Simulation summary

| compound | functional | remark | thermochemical reaction threshold ΔE(0 K) [eV] |
|---|---|---|---|
| AsCl(SH)⁻ formation by electron attachment to gas-phase AsCl₂(SH) with loss of a neutral chlorine atom | PBE0-D3(BJ)//ωB97X-D3(BJ) | not checked against measurements | 1.38 |
| C₂H₄⁺ + Mo + 2e⁻ fragmentation channel of gas-phase Mo(C₂H₄) under electron ionization | PBE0-D3(BJ)//ωB97X-D3(BJ) | not checked against measurements | 11.09 |
| ion-pair dissociation channel e⁻ + Ge₂H₆ → GeH₃⁻ + GeH₃⁺ + e⁻ (gas phase) | CCSD(T)//ωB97X-D3(BJ) | not checked against measurements | 9.34 |
| fragmentation of an isolated RuCl₂(CO)₂ molecule into RuCl₂(CO)⁻ and CO upon electron attachment | ωB97M-V//ωB97X-D3(BJ) | not checked against measurements | -1.76 |
| Sb⁻ + OH channel in DEA to Sb(OH) in the gas phase | CCSD(T)//ωB97X-D3(BJ) | not checked against measurements | 1.99 |
| the gas-phase dissociative ionization e⁻ + Ge(SH)2 → Ge(SH) + SH⁺ + 2 e⁻ | r²SCAN-D4//ωB97X-D3(BJ) | not checked against measurements | 13.63 |
| gas-phase dissociative ionization e⁻ + Ru(allyl)Cl(CO) → Ru(allyl)(CO) + Cl⁺ + 2 e⁻ | ωB97M-V//ωB97X-D3(BJ) | not checked against measurements | 16.88 |
| gas-phase dissociative ionization e⁻ + InMe2(CH2SiMe3) → InMe2 + CH2SiMe3⁺ (rearranged) + 2 e⁻ | r²SCAN-D4//ωB97X-D3(BJ) | not checked against measurements | 9.06 |
| the gas-phase ion-pair formation e⁻ + SnH2(SiH3) → SnH(SiH3)⁺ (rearranged) + H⁻ + e⁻ | ωB97M-V//ωB97X-D3(BJ) | not checked against measurements | 8.72 |
| gas-phase dissociative ionization e⁻ + AlH(NHMe) → AlH⁺ + NHMe + 2 e⁻ | PBE0-D3(BJ)//ωB97X-D3(BJ) | not checked against measurements | 10.92 |
| the gas-phase dissociative electron attachment e⁻ + BH2(OH) → BH(OH)⁻ + H | ωB97M-V//ωB97X-D3(BJ) | not checked against measurements | 4.33 |
| gas-phase ion-pair formation e⁻ + In(tBu)2 → In(tBu)⁻ + tBu⁺ + e⁻ | r²SCAN-D4//ωB97X-D3(BJ) | not checked against measurements | 6.95 |